Calculated properties

RP-type layered perovskite Sr$_4$Zr$_3$O$_{10}$, +2% biaxially strained (001) film, P21/c structure, axes as in the high-symmetry RP parent cell, a ≤ b; r2SCAN+rVV10 (remark: this method missed its lab check; the Ruddlesden-Popper cell can't hold tilts that may lower it; r2SCAN+rVV10 missed a lab check of how strain shifts anatase's soft mode); a-axis soft-mode frequency 97 1/cm; polar soft-mode frequency ω$_{SM}$ along b 97 1/cm; soft-mode frequency ω$_s$ in the c direction 147 1/cm; soft-mode fraction of the ionic dielectric constant along a 0.27; b-axis soft-mode contribution normalized to the b-axis ionic dielectric constant 0.27; soft-mode share of the c-axis lattice permittivity 0.19
CF adsorbed on bare anatase TiO2(101), coverage 0.86 per nm², reacted: split into CO (with O from the surface, on Ti) and F (on Ti), 1 C-F bond opened; RPBE-D3//r2SCAN+rVV10 (remark: not checked against measurements; electrons probably enter the slab's conduction band, so it's sensitive to the cell and method; other products may be lower); reactive adsorption energy relative to the gas-phase molecule (negative = exothermic) -4.25 eV
HCOOH* → HCO* + OH* on the Rh(211) surface with 1.7 (Cp) nm⁻² preadsorbed, surface cell area 1.78 nm²; RPBE//rev-vdW-DF2 (remark: the search may have missed a lower arrangement of the layer); E$_a$ from the adsorbed reactant 0.73 eV; transition-state energy relative to the separately adsorbed products 1.29 eV
B1-phase GaN with Mg occupying 8.33% and Ta occupying 4.17% of cation sites, unstressed, disorder represented by a single Ga$_{42}$Mg$_4$Ta$_2$N$_{48}$ quasirandom cell; HSE06 on r2SCAN+rVV10 geometries (remark: this method missed its lab check); computed E$_g$ (counting any defect levels) 2.35 eV
W substituting for Al at the Σ7 (321)[-111] symmetric tilt grain boundary in CsCl-type RuAl, substituting for Al 2.8 Å from the boundary plane, one solute atom per 1.00 nm²; r²SCAN (remark: not checked against measurements); energy change on moving the solute from a substitutional site in bulk RuAl to the segregation site 0.31 eV
GeSe glass, reaction Ge-Ge + H2O → Ge-OH + H-Ge of one molecule with one Ge-Ge bond, attack on Ge bonded to 1 Se and 2 Ge at one representative 2.56 Å bond, displacing Ge bonded to 1 Se and 3 Ge at 98°, 128° and 132° to the breaking bond; PBE0-D3(BJ) on r2SCAN+rVV10 geometries (remark: a learned potential made the glass); computed supercell bandgap at the Γ point prior to insertion of the molecule 1.92 eV; computed band gap E$_g$ of the simulation cell (Γ point, pre-reactive complex) 1.77 eV
formation of ZrF$_3$(OOH) and Si(OH)$_4$ from H$_2$O$_2$ and ZrF$_3$(OSi(OH)$_3$) in an aqueous medium, undissociated species, c = 1 mol/L, pure H2O as implicit solvent only; PBE0-D3(BJ)/SMD//B3LYP-D4 (remark: checked against only a few measurements); reaction free energy at 25 °C 4.2 kJ/mol
a-SiO$_2$ terminated by OH at an areal density of 4.1 nm⁻², band of the Si-O stretch of OH bonded to Si (the lower in wavenumber of 2 such; one mode per cell) at the reacting site before the step O-H* + O-Hf(NEtMe)3* → (O)2Hf(NEtMe)2* + HNEtMe (earlier: Hf(NEtMe)4 binds at O-H and loses NEtMe as HNEtMe), cell area 1.5 nm²; PBEsol (remark: such values missed their lab check in r2SCAN+rVV10; one small patch, and a learned potential made the glass; less sure, as it couples to atoms that were held); harmonic vibrational wavenumber ν̃ 893 1/cm
HCHO adsorbed on Ru(0001) precovered with 11.8 O per nm², 1.02 nm² cell; rev-vdW-DF2 (remark: this method missed its lab check on clean surfaces); ΔE$_{ads}$ (negative for stable adsorption) -0.51 eV; change in adsorption energy relative to the clean surface (positive = weaker binding) 0.88 eV
amorphous InGaZnO4 of low density (5.24 g/cm³), O atom (bonded to 1 Ga and 2 Zn; 3.24 Å from the defect) at an O vacancy with one H 3.1 Å away (charge -1; as H on metal; the missing O was bonded to 1 In, 2 Ga and 1 Zn; the metals nearest to the vacant site are Zn at 1.6 Å, In at 2.0 Å, Ga at 2.3 Å, In at 3.2 Å and Ga at 3.4 Å); r²SCAN (remark: not checked against measurements; a learned potential made the glass; it may ionize in a larger cell; metals trap two of the electrons, and in HSE06 such forms are almost never as stable as charge +1; without the cell's charged background, about 0.2 eV higher per unit of positive charge; with the core hole its sign may differ); initial-state O 1s core-level binding energy shift relative to the O average in the defect-free film -0.10 eV; O 1s BE shift (initial state only, same atom, defective minus pristine) -0.17 eV
Nb_3 cluster on the clean distorted cubic TaN(100) surface, most stable cluster geometry obtained, surface reaction not included; RPBE (remark: the same calculation in r2SCAN+rVV10 missed its lab check; rests on an intact structure that is metastable against reacting with the surface; a soft, vacancy-free slab, unlike the real crystal); energy gain per atom on clustering of isolated adatoms (positive if clustering is favorable) 1.10 eV; single-atom removal energy, referenced to an isolated adatom on the surface 1.51 eV; formation energy per atom relative to the bulk metal 1.56 eV; per-atom atomisation energy of the adsorbed cluster into gas-phase atoms, leaving the clean slab 4.83 eV
sapphire (Al$_2$O$_3$), interstitial Ir atom, charge +2, spin 1/2, about Ci symmetry, nucleus: Ir with 6 O at 2.03 to 2.22 Å and 2 Al at 2.29 Å, part of the defect and with the most spin; PBEsol on HSE06 geometries (remark: transition-metal guests' couplings missed their lab check; the orbital term is left out, and may be large; the isotropic part lacks core polarization); anisotropic ¹⁹³Ir hyperfine constant b (A∥ = a + 2b) 20.1 MHz
Mo in Im$\bar{3}$m, vacancy-mediated migration of Y, on the Mo sublattice, in a pair with one Mo vacancy; r²SCAN (remark: this method missed its lab check on differences between solutes); E$_a$ for diffusion, equilibrium c$_v$ 4.18 eV; E$_a$ for diffusion at constant c$_v$ 1.07 eV
AlN (aluminum nitride), pair made of substitutional Ca on the Al site and substitutional Ga on the Al site, charge 0, spin 1/2, about C1 symmetry, nucleus: Al with 4 N at 1.86 to 1.93 Å, 1.93 Å from the atom with the most spin; PBEsol on HSE06 geometries; aluminum-27 nuclear quadrupole coupling eQV_zz/h 7.58 MHz; N↑ − N↓ in the atom's Voronoi cell 0.002 electrons
amorphous In-Zn oxide (In:Zn = 1:3), 81 O atoms, defect-free, quenched sample 6; r²SCAN (remark: not checked against measurements; a learned potential made the glass); initial-state O 1s XPS shift (std. dev. over atoms) 0.30 eV; minimum initial-state O 1s binding energy shift relative to the mean -0.73 eV; largest positive deviation of the initial-state O 1s core-electron binding energy (CEBE) from its mean over the atoms 0.81 eV
a-In–Ga–Zn–O with cation ratio In:Ga:Zn = 5:1:6, O atom (bonded to 4 In; 2.61 Å from the defect) at an O vacancy holding one H (charge -1; as H on metal; the missing O was bonded to 4 In; nearest metals In at 1.5 Å, In at 2.1 Å, In at 2.2 Å, In at 2.5 Å and Zn at 3.7 Å); r²SCAN (remark: not checked against measurements; a learned potential made the glass; it may ionize in a larger cell; metals trap two of the electrons, and in HSE06 such forms are almost never as stable as charge +1; without the cell's charged background, about 0.2 eV higher per unit of positive charge; with the core hole its sign may differ); initial-state O 1s core-level binding energy shift relative to the O average in the defect-free film 0.04 eV; O 1s BE shift (initial state only, same atom, defective minus pristine) -0.03 eV
ordered Hf$_{0.5}$Zr$_{0.5}$O$_2$ in Pc, pair made of substitutional Al on the Hf site and substitutional Al on the Zr site, polar orthorhombic phase, Hf and Zr in alternate (001) planes, charge -1, spin 1/2, about C1 symmetry, nucleus: O with 2 Hf at 2.00 to 2.19 Å and 1 Zr at 2.14 Å, 2.69 Å from the atom with the most spin; r2SCAN on HSE06 geometries (remark: this charge is never the stable one); ¹⁷O NQCC 1.70 MHz; N↑ − N↓ in the atom's Voronoi cell 0.062 electrons
transition state of the gas-phase protolysis MnCp2 + PH3 → Mn(PH2)Cp + CpH, sextet path; ωB97X-D3(BJ); bond-breaking Mn···C distance 2.55 angstrom; bond order (Mayer) of the Mn–C bond undergoing cleavage 0.57; bond-breaking H···P distance 1.76 angstrom; bond order (Mayer) of the H–P bond undergoing cleavage 0.43; bond-forming Mn···P distance 2.43 angstrom; forming-bond Mn-P Mayer BO 0.74
product complex of the gas-phase protolysis Ni(acac)2 + HI → Ni(acac)I + Hacac, triplet; Hacac: acetylacetone (enol), acac: acetylacetonate; ωB97X-D3(BJ); H–O distance (bond formed in the reaction) 1.00 angstrom; Mayer bond order of the new H–O bond made by the reaction 0.90
BAs (F-43m) with Zn on 3.12% of the B sites (1.1×10²¹ cm⁻³), periodic array of neutral dopants, at the undoped r2SCAN lattice, no spin-orbit coupling; LAK on r2SCAN geometries (remark: not checked against measurements); valence band maximum relative to the Fermi level in the undoped crystal with the same hole density and a uniform neutralising background 0.385 eV
monoclinic HfO$_2$(001) slab supported on non-crystalline SiO$_2$, O atom (bonded to 2 Si at 1.64 Å with an angle of 136°; 4.6 Å from the defect's centre; 4.1 Å into the amorphous SiO2 from the other interface) at an O vacancy (charge 0; 6.2 Å into the amorphous SiO2 from the interface) in a stack; HSE06 (remark: one small model of the interface); q$_{IAO}$(O) in the ground state -0.92 e
gaseous TiCl2(NEtMe), name: dichloro(ethylmethylamido)titanium; binary-encounter-Bethe (BEB) theory on G0W0 levels//ωB97X-D3(BJ) (remark: not checked against measurements); Maxwellian-averaged ionization rate coefficient at an electron temperature of 2 eV 5.2e-16 m³/s; Maxwellian-averaged ionization rate coefficient at an electron temperature of 3 eV 4.4e-15 m³/s; Maxwellian-averaged ionization rate coefficient at an electron temperature of 5 eV 2.9e-14 m³/s; Maxwellian-averaged ionization rate coefficient at an electron temperature of 10 eV 1.5e-13 m³/s
otherwise H-passivated (110) surface of Si, those unreacted Si-H bonds that were held in place (6 per cell) around the step GeCl4(g) → GeCl3* + Cl* (at two bonded surface atoms (bare Si and bare Si)), cell area 1.3 nm²; finite-field PBEsol (remark: not checked against measurements; each bond is taken as a local mode); total infrared stretching intensity before the reaction step, polarised perpendicular to the surface 42 km/mol
the gas-phase abstraction Pt(MeCp)(CH3)3 + Br → Pt(MeCp)(CH2)(CH3)2 + HBr; ωB97M-V//ωB97X-D3(BJ) (remark: this method missed its lab check on transition metals' reaction enthalpies); ΔH$_{rxn}$ at 298 K 59.2 kJ/mol; ΔG of reaction at 100 °C and 1 bar 48.3 kJ/mol; ΔG of reaction at 200 °C and 1 bar 44.8 kJ/mol; ΔG of reaction at 300 °C and 1 bar 41.2 kJ/mol; ΔG of reaction at 400 °C and 1 bar 37.5 kJ/mol